Computed values

Q: What does DFT-r2SCAN give for thallium tetrachlorogallate (Pnma)?
A: The magnetic moment per atom is 0.0 μB/atom.

Q: What does r2SCAN0 give for spinel zinc gallate (Fd-3m)?
A: The calculated VBM–CBM gap is 5.7 eV.

Task: estimate the DFT-r2SCAN result for a (100)-oriented Ti<sub>6</sub>Ga<sub>2</sub>O surface (Fm-3m) (remark: may be polar).
Answer: surface energy 1.9 J/m2

Q: What does DFT-PBEsol give for HfCrB4 (Cmmm)?
A: The calculated VBM–CBM gap is 0.0 eV.

Task: estimate the DFT-r2SCAN result for a (101)-oriented V<sub>3</sub>Cr<sub>2</sub>B<sub>6</sub> surface (Cmmm) (non-spin-polarized).
Answer: surface energy 3.1 J/m2

Q: What does DFT-PBEsol give for CaTaN<sub>2</sub> (R-3m)?
A: The fully quasi-harmonic average linear thermal expansivity at 300 K using the PBEsol functional is 9.1 ppm/K and the degree of cancellation of the positive part of the thermal expansion by negative-γ phonon modes at 300 K with the PBEsol functional is 0.00 %.

Task: estimate the DFT-r2SCAN result for CaRuSi<sub>2</sub> (P2<sub>1</sub>/m).
Answer: mass per unit volume 4.54 g/cm3, energy above the convex hull of competing phases -21 meV/atom, energy of cohesion 5.12 eV/atom and density of states at the Fermi level 0.37 per eV per atom

Task: estimate the r2SCAN+rVV10, with independent particles result for Ba<sub>2</sub>InO (Cmcm).
Answer: Im(ñ) of the film at 193 nm 0.96, refractive index n of the film at 193 nm 1.13 and thickness for OD 3 at 193 nm 114 nm

Task: estimate the DFT-r2SCAN result for a (100)-oriented Zr<sub>2</sub>Zn surface (I4/mmm).
Answer: surface energy 1.9 J/m2

Task: estimate the DFT-r2SCAN result for Sc<sub>4</sub>InN<sub>3</sub> (P6<sub>3</sub>/mmc).
Answer: compression modulus 143 GPa

Q: What does G0W0@r2SCAN give for Cd<sub>2</sub>TeSe (P-4m2)?
A: The fast impact-ionisation onset E<sub>onset</sub> (electrons, G0W0) is 6.99 eV, the calculated G0W0 quasiparticle gap used in the ionisation rate calculation is 1.59 eV, the hole energy at the onset of rapid impact ionization from G₀W₀ is 7.6 eV and the G0W0 electron lifetime at 15 eV above the CBM is 0.61 fs.

Task: estimate the DFT-r2SCAN result for Sc4SeS4 (C2/m).
Answer: E<sub>form</sub> -2.1 eV/atom

Task: estimate the phonons alone in r2SCAN, at 300 K result for Hf2O (Pnnm).
Answer: mean free path of conduction electrons at 300 K with the r2SCAN meta-GGA 10.6 nm

Task: estimate the DFT-r2SCAN result for TlInS2-III (P63/mmc).
Answer: E<sub>form</sub> -0.7 eV/atom

Q: What does DFT-r2SCAN give for the (100) surface of CaSnGeO5 (C2/c)?
A: The ionization potential is 6.7 eV.

Q: What does strained cells' stresses (r2SCAN+rVV10) give for LiZn<sub>2</sub>InS<sub>4</sub> (I-42m)?
A: The longitudinal modulus M passed to AMSET is 94 GPa.

Task: estimate the DFT-r2SCAN result for Nd<sub>6</sub>Zn<sub>5</sub> (I4/mmm) (remark: 4f moments left out; the magnetic order is undecided).
Answer: magnetic moment per atom 0.1 μB/atom

Q: What does DFT-r2SCAN give for Co<sub>5</sub>Al<sub>4</sub>Ge (R-3m)?
A: The E<sub>form</sub> is -0.4 eV/atom.

Task: estimate the DFT-r2SCAN result for MgPd<sub>2</sub> (Pnma).
Answer: magnetic moment per atom 0.0 μB/atom

Task: estimate the r2SCAN+U result for Na2Mn(SO4)2 (C2/c).
Answer: E<sub>form</sub> -2.0 eV/atom
Measurements on Na2Mn(SO4)2 (phase not stated) find a formation enthalpy of -585.5 kcal/mol (298 K).

Q: What does DFT-r2SCAN give for a (10-13)-oriented wurtzite gallium arsenide surface?
A: The surface energy is 0.8 J/m2.
Experiment gives GaAs (zinc-blende, F-43m) a surface energy of 0.86 J/m² ((110) face).

Q: What does self-consistent phonons (a learned potential corrected by r2SCAN, on DFT's structure as the potential relaxed it when warm) give for BaAgBiSe<sub>3</sub> (Cmcm) (temperature: 300)?
A: The lowest static mode wavenumber in the superlattice at 300 K from SCPH using an r2SCAN-corrected machine-learned force field is -23 1/cm, the lowest cell-doubling ω<sub>static</sub> (SCPH, 300 K, r2SCAN-corrected MLP) is -23 1/cm, the lowest static optical phonon frequency at Γ (SCPH, r²SCAN-corrected potential, 300 K) is -11 1/cm, the static frequency of the lowest zone-center optical phonon, if polar, at 300 K (SCPH, r2SCAN-corrected potential) is -11 1/cm, the anharmonicity score σ^A with quantum zero-point fluctuations at 300 K from SCPH using an r2SCAN-corrected machine-learned potential is 0.38 and the anharmonicity measure σ^A at 300 K without zero-point motion (SCPH, r2SCAN-corrected potential) is 0.38.

Q: What does DFT-r2SCAN give for KCa<sub>2</sub>LaF<sub>8</sub> (I4/mmm)?
A: The magnetic moment per atom is 0.0 μB/atom.

Q: What does DFT-r2SCAN give for Ca<sub>5</sub>Mo<sub>2</sub>N<sub>7</sub> (P-1)?
A: The shear modulus μ is 42 GPa and the modulus of elasticity in tension is 108 GPa.

Q: What does DFT-r2SCAN give for Sc<sub>3</sub>SiC (Pm-3m) (wavelength: 365, thickness: 10)?
A: The color coordinate a* is 0.00, the b* color value (+ yellow, − blue) is 4, the CIE 1976 a,b chroma is 4, the flat-surface solar absorptance is 55 %, the daylight transmittance at a film thickness of 10 nm is 29 % and the hyperbolic window width ΔE is 0.00 eV.

Q: What does HSE06+D3 give for Bi2S3 (R-3m)?
A: The highest Γ-point phonon frequency without LO–TO splitting (HSE06) is 283 1/cm, the HSE06 IR intensity ratio I<sub>max</sub>/ΣI is 87 %, the band strength A of the most intense infrared absorption with the HSE06 hybrid functional is 3863 km/mol per formula unit, the summed intensity of all IR-active modes per unit volume with the HSE06 hybrid functional is 35.86 km/mol per Å³ and the HSE06 frequency of the most intense IR mode is 115 1/cm.

Q: What does DFT-r2SCAN give for a (01-15)-oriented Zn<sub>3</sub>Al<sub>2</sub> surface (R-3m)?
A: The work function φ is 4.1 eV.

Q: What does r2SCANh give for Ca<sub>4</sub>Ta<sub>2</sub>O<sub>9</sub> (P-3c1)?
A: The optical dielectric constant is 3.50, the wavenumber of the lowest optical phonon at the Γ point is 68 1/cm and the highest zone-centre vibrational frequency including the LO shift is 788 1/cm.

Task: estimate the DFT-r2SCAN result for Pd<sub>4</sub>ZnAl<sub>3</sub> (R3).
Answer: shear modulus μ 47 GPa and modulus of elasticity in tension 128 GPa

Task: estimate the DFT-HSE06 result for MgCd<sub>2</sub>S<sub>3</sub> (Cmc2<sub>1</sub>).
Answer: calculated smallest direct gap 2.94 eV

Task: estimate the DFT-r2SCAN result for AuInAl (F-43m).
Answer: E<sub>form</sub> -0.3 eV/atom

Q: What does DFT-r2SCAN give for Sc10Tl3Sb3 (P-62m)?
A: The mass per unit volume is 6.33 g/cm3, the energy above the convex hull of competing phases is -14 meV/atom, the energy of cohesion is 4.08 eV/atom and the density of states at the Fermi level is 0.45 per eV per atom.